Computed values

r2SCAN+rVV10 predicts that Li5Al6H4 (No. 166) has a magnetic moment per atom of 0.00 μB per atom.